Simulation summary

| Compound | System | Method | Remark | Result |
|---|---|---|---|---|
| Hf on Ti's site in amorphous Ti42Si8N50 | mean over sites | RPBE on r2SCAN geometries | not checked against measurements; a learned potential made the glass; sites were chosen for an easy hop of the host's atom | energy gained on bringing a Ti vacancy from far away to a neighbouring site 0.07 eV; ΔE‡ for the hop into a neighboring Ti vacancy 0.85 eV; vacancy-mechanism activation energy referenced to Ti self-diffusion, ΔEm − Eb with Eb positive for attraction -0.27 eV |
| Cu_Ti in a-TiN | mean over sites | DFT-r2SCAN | not checked against measurements; a learned potential made the glass; only 2 sites gave a value; sites were chosen for an easy hop of the host's atom | energy gained on bringing a Ti vacancy from far away to a neighbouring site -0.01 eV |
| Ag on Ti's site in amorphous Ti42C17N41 | mean over sites | DFT-r2SCAN | not checked against measurements; a learned potential made the glass; some hops differ from the host atom's; only 1 site gave a value; sites were chosen for an easy hop of the host's atom | energy gained on bringing a Ti vacancy from far away to a neighbouring site 0.95 eV |
| Y_Ti in a-Ti42Si8N50 | mean over sites | PBEsol on r2SCAN geometries | not checked against measurements; a learned potential made the glass; some hops differ from the host atom's; sites were chosen for an easy hop of the host's atom | energy gained on bringing a Ti vacancy from far away to a neighbouring site 0.22 eV |